First-principles data

zinc-blende SiGe in F-43m, B on Si's site next to Sb on Si's site, an ordered alloy, charge 0, Cs symmetry by HSE06 at r2SCAN's lattice → average B–Ge bond length (4 bonds of the defect B, 64-site supercell, single k-point) 2.139 Å